DFT results

## triclinic C13H13NO3 in P-1
r²SCAN+rVV10 results
electron density of states mass: 7.8 m_e
effective density of conduction states at 300 K: 5.4e+20 per cm³
distance to the next conduction band: 0.14 eV
hole mass: 5.0 m_e
hole density of states mass: 7.4 m_e
effective density of valence states at 300 K: 5.1e+20 per cm³

## triclinic Cs2Cu2Sb2Se5 in P-1
r²SCAN+rVV10 results
electron density of states mass: 2.4 m_e
effective density of conduction states at 300 K: 9.1e+19 per cm³
distance to the next conduction band: 0.12 eV
hole mass: 1.4 m_e
hole density of states mass: 3.6 m_e
effective density of valence states at 300 K: 1.7e+20 per cm³

## tetragonal Mg6ZnVO8 in P4/mmm
r²SCAN+U results
electron density of states mass: 0.37 m_e
effective density of conduction states at 300 K: 5.7e+18 per cm³
distance to the next conduction band of its spin: 2.06 eV
hole mass: 5.6 m_e
hole density of states mass: 6.8 m_e
effective density of valence states at 300 K: 4.5e+20 per cm³

## monoclinic Rb3PaSn2S6 in C2/m
r²SCAN+rVV10 results
electron density of states mass: 15 m_e
effective density of conduction states at 300 K: 1.5e+21 per cm³
distance to the next conduction band: 0.08 eV
hole mass: 0.90 m_e
hole density of states mass: 2.2 m_e
effective density of valence states at 300 K: 8.4e+19 per cm³

## Rb3HgCl5 in I4/mcm
r²SCAN+rVV10 results
electron density of states mass: 0.79 m_e
effective density of conduction states at 300 K: 1.8e+19 per cm³
distance to the next conduction band: 0.58 eV
hole mass: 12 m_e
hole density of states mass: 9.5 m_e
effective density of valence states at 300 K: 7.4e+20 per cm³

## Tl2YUSe4 in P2/m
r²SCAN+rVV10 results
electron density of states mass: 2.1 m_e
effective density of conduction states at 300 K: 7.7e+19 per cm³
distance to the next conduction band of its spin: 0.05 eV
hole mass: 0.88 m_e
hole density of states mass: 3.6 m_e
effective density of valence states at 300 K: 1.7e+20 per cm³

## monoclinic Cs2Li2ThTe4 in C2/m
r²SCAN+rVV10 results
electron density of states mass: 1.7 m_e
effective density of conduction states at 300 K: 5.5e+19 per cm³
distance to the next conduction band: 0.88 eV
hole mass: 1.4 m_e
hole density of states mass: 2.6 m_e
effective density of valence states at 300 K: 1.1e+20 per cm³

## triclinic C17H13NO in P-1
r²SCAN+rVV10 results
electron density of states mass: 4.9 m_e
effective density of conduction states at 300 K: 2.7e+20 per cm³
distance to the next conduction band: 0.30 eV
hole mass: 8.3 m_e
hole density of states mass: 8.7 m_e
effective density of valence states at 300 K: 6.4e+20 per cm³

## orthorhombic Cs5BiO in Immm
r²SCAN+rVV10 results
electron density of states mass: 0.20 m_e
effective density of conduction states at 300 K: 2.3e+18 per cm³
distance to the next conduction band: 1.36 eV
hole mass: 0.88 m_e
hole density of states mass: 3.4 m_e
effective density of valence states at 300 K: 1.6e+20 per cm³

## monoclinic RbAcTiO4 in P2_1/m
DFT-r2SCAN results
electron density of states mass: 0.71 m_e
effective density of conduction states at 300 K: 1.5e+19 per cm³
distance to the next conduction band: 0.92 eV
hole mass: 7.4 m_e
hole density of states mass: 12 m_e
effective density of valence states at 300 K: 1.1e+21 per cm³

## monoclinic Gd2OS2 in P2_1/c
DFT-r2SCAN results
electron density of states mass: 5.9 m_e
effective density of conduction states at 300 K: 3.6e+20 per cm³
distance to the next conduction band of its spin: 0.00 eV
hole mass: 1.1 m_e
hole density of states mass: 1.5 m_e
effective density of valence states at 300 K: 4.7e+19 per cm³

## trigonal K3Li2HgF9 in P-3m1
DFT-r2SCAN results
electron density of states mass: 3.3 m_e
effective density of conduction states at 300 K: 1.5e+20 per cm³
distance to the next conduction band of its spin: 0.10 eV
hole mass: 5.6 m_e
hole density of states mass: 9.6 m_e
effective density of valence states at 300 K: 7.5e+20 per cm³